At the transition-state theory on optB88-vdW//r2SCAN+rVV10 level, the reaction OH* + tBuCOOH → O2CtBu* + H2O (tBuCOOH = pivalic acid) on methylated amorphous SiO2 (a model of SiOCH), with 2.8 Si-CH3 and 1.4 OH per nm² (1.45 nm² cell, gas at 10 Pa) (remark: r2SCAN+rVV10 missed its lab check on sticking probabilities; one patch of a glass that a learned potential made; the slab may have a lower form) shows a lg(r_net / s⁻¹) per site, competing pathways excluded, T = 150 °C of -2.7, a lg(r_net / s⁻¹) per site, competing pathways excluded, T = 250 °C of -2.5, a lg(r_net / s⁻¹) per site, competing pathways excluded, T = 350 °C of -2.3 and a lg(r_net / s⁻¹) per site, competing pathways excluded, T = 450 °C of -2.1.